Simulation summary

We ran rVV10 on a B2 MgRh(110) slab (d_slab = 11.0 Å) (remark: doubtful: it includes the strain energy of another functional's geometry) and found that its surface energy γ is 1.71 J/m2.